Compound, System, Method, Remark, Binding energy (positive if bound) relative to interstitial H 6.9 Å into the amorphous HfO2 (Fermi level at the VBM of Si) [eV], Binding energy (positive if bound) relative to interstitial H 6.9 Å into the amorphous HfO2 (Fermi level at mid-gap of Si) [eV], Binding energy (positive if bound) relative to interstitial H 6.9 Å into the amorphous HfO2 (Fermi level at the CBM of Si) [eV]
near-interface O vacancy with incorporated H in the HfO2/Si(001) stack, "1.1 Å into the amorphous HfO2 from interface 1, the upper (001) face of Si against HfO2", r²SCAN, one site in one model; not checked against measurements, 0.15, 0.15, 0.15